r2SCAN gives orthorhombic platinum diphosphide (PtP<sub>2</sub>) [No. 58] a net magnetization of 0.00 μ_B/atom. VASP (HSE06 single points, Freysoldt) predicts that threefold-coordinated F next to Ti in HfO<sub>2</sub> at Δμ(O) = −4 eV (remark: Fermi level 2 eV below the conduction edge) has a formation energy of the defect of -1.18 eV. r2SCAN+rVV10 predicts that tetragonal La1 Ni1 Sb2 [No. 129] has a ρ<sub>calc</sub> of 7.54 g cm⁻³, an E<sub>hull</sub> (compound itself excluded from the hull) of 36 meV/atom, an atomisation energy per atom of 4.54 eV/atom and a DOS at the Fermi level of 0.65 per eV per atom. r2SCAN predicts that trigonal ordered Na<sub>0.5</sub>Li<sub>0.5</sub>BaVO<sub>4</sub> [No. 164] has a formation energy from the elements of -2.78 eV/atom. r2SCAN gives rhombohedral B3 Ir2 Ru2 [No. 160] a net magnetization of 0.00 μ_B/atom. Our DFT code (LDA) gives solute Sb in host Cu (T = 360 °C, −1.5 GPa applied) (remark: positive pressure is hydrostatic tension) a solute–vacancy binding energy of 0.608 eV, a ν<sub>0</sub> of 3.57 THz, an E<sub>a</sub> for solute diffusion of 1.73 eV and a log₁₀ D<sub>solute</sub> (cm²/s) of -15.82. r2SCAN gives monoclinic Al2 La1 O6 Y1 [No. 11] a cell volume per atom of 10.6 Å³ per atom. r2SCAN predicts that tetragonal Ba1 P2 Rh2 [No. 139] has a net magnetization of 0.00 μ_B/atom. r2SCAN+rVV10 (on a learned potential's structures, which DFT didn't relax again where its forces were small, with any size correction from that potential's own relaxations) gives orthorhombic CsPbCl3 [Pnma] (ion: Cl, by: vacancy, directions: 3) a chlorine vacancy migration energy for three-dimensional diffusion of 0.26 eV. r2SCAN+rVV10 gives LiBiO3 [C2/m] a cell volume per atom of 12.6 Å³ per atom. r2SCAN predicts that Si: silicon with 1 F and 2 Si added, structure 05c48e has a total energy change from the initial state of -0.64 eV. PBE gives a (010)-oriented surface of CrB-type ThRh a WF of 3.86 eV. HSE06+D3 predicts that YBi4O4Cl7 [P-1] has a formation energy from the elements of -1.66 eV/atom. r2SCAN gives the (111) surface of LiPaRh2 [Fm-3m] a surface energy per unit area of 1.09 J/m². PET-MAD predicts that a (102)-oriented surface of tetragonal Sb2 Sr1 Zn1 [No. 129] has an energy of the NH<sub>3</sub> dissociation transition state, optimised and evaluated with a machine-learned interatomic potential of 0.29 eV, a machine learning force field (MLFF) energy of nondissociative NH<sub>3</sub> adsorption at MLFF-relaxed geometries of -0.83 eV and a NH<sub>3</sub> dissociation final-state energy E<sub>FS</sub> (adjacent fragments, ML potential energies and geometries) of -0.19 eV. VASP (PBE, half hole) gives the NC–Si(O)–CH<sub>2</sub>–Si–H surface dimer a right-atom Si 2p BE shift of 0.28 eV.